Ni2NbO5 (Pbcn) | hybrid DFT (HSE06) | computed E_gap: 2.6 eV
Ag2CuSeO4 (P-1) | r²SCAN+rVV10 | computed E_gap: 0.4 eV
SrPd2Bi (Pmmn, #59) | r²SCAN+rVV10 | computed E_gap: 0.0 eV
P4S3 (R3m) | r²SCAN+rVV10 | computed E_gap: 2.5 eV